* antifluorite K₂O: AFQMC on cohesion (with the RPA's size correction) cohesive energy by AFQMC 2.655 eV per atom, share of the cohesive energy that comes from correlation 57 % [expt.: cohesive energy 2.73 eV per atom (atomization enthalpy at 298 K, from measured heats, thermochemical cycle)]
* CaCN₂ (R3̄m, rhombohedral): AFQMC on cohesion (with the RPA's size correction) cohesive energy by AFQMC 5.71 eV per atom, share of the cohesive energy that comes from correlation 36 %
* Ga2AlN3 (Imm2): AFQMC on cohesion (with the RPA's size correction) cohesive energy by AFQMC 4.99 eV per atom, share of the cohesive energy that comes from correlation 41 %
* SrCd₂Cl₆ (P3̄1m, trigonal): AFQMC on cohesion (with the RPA's size correction) cohesive energy by AFQMC 3.20 eV per atom, share of the cohesive energy that comes from correlation 26.1 %
* LiTl₂InF₆ (Fm3̄m, cubic): AFQMC on cohesion (with the RPA's size correction) cohesive energy by AFQMC 3.936 eV per atom, share of the cohesive energy that comes from correlation 35 %
* MgTeO₄ (P2₁/c, monoclinic): AFQMC on cohesion (with the RPA's size correction) cohesive energy by AFQMC 4.269 eV per atom, share of the cohesive energy that comes from correlation 51 %
* tetragonal KN3 (I4/mcm): AFQMC on cohesion (with the RPA's size correction) cohesive energy by AFQMC 3.951 eV per atom, share of the cohesive energy that comes from correlation 61 %
* RbK2Au3Sb2 (R-3m): AFQMC on cohesion (with the RPA's size correction) cohesive energy by AFQMC 2.82 eV per atom, share of the cohesive energy that comes from correlation 57 %
* GeSiO₄ (C222₁, orthorhombic): AFQMC on cohesion (with the RPA's size correction) cohesive energy by AFQMC 5.709 eV per atom, share of the cohesive energy that comes from correlation 34 %
* SrAgTeF (P4/nmm, tetragonal): AFQMC on cohesion (with the RPA's size correction) cohesive energy by AFQMC 4.06 eV per atom, share of the cohesive energy that comes from correlation 34 %
* defect chalcopyrite CdGa₂Se₄: AFQMC on cohesion (with the RPA's size correction) cohesive energy by AFQMC 3.245 eV per atom, share of the cohesive energy that comes from correlation 43 %
* CsBaBr3 (R3c): AFQMC on cohesion (with the RPA's size correction) cohesive energy by AFQMC 3.697 eV per atom, share of the cohesive energy that comes from correlation 23 %